Computed values

- SnGe2SiTe8 in P-4: PBEsol ρ 5.459 g/cm3, average nearest-neighbour interatomic distance 2.582 Å, a 6.031 Å, cell length c 10.98 Å, Te-site bond length averaged over the 2 nearest neighbours 2.628 Å